First-principles data

compound, case, functional, remark, result
gas-phase dissociative ionization e⁻ + W(C2Me2)(CO)5 → W(CO)5⁺ + MeC≡CMe + 2 e⁻, C2Me2: 2-butyne, PBE0-D3(BJ)//ωB97X-D3(BJ), not checked against measurements, thermodynamic threshold energy at 0 K 9.72 eV
amorphous gallium zinc oxide with an atomic Ga:Zn ratio of 2:1, "O atom (neighbours Ga at 1.84 Å (which has 4 O), Ga at 1.90 Å (4 O), Ga at 1.90 Å (5 O)), melt-quench model no. 7, without defects, 1 eV smearing, energy calibration from the experimental ZnO peak position", r2SCAN with half a core hole, such values missed their lab check; a learned potential made the glass, X-ray absorption onset E_onset at the O K edge (0.25 Mb criterion) 532.93 eV; center of gravity of the O K-edge absorption from 528 to 548 eV 539.64 eV; O K-edge XAS peak position (1st of 3 peaks) 536.5 eV; photon energy of O K-edge absorption peak 2 of 3 541.5 eV; energy of the 3rd of 3 absorption maxima at the oxygen K edge 544.1 eV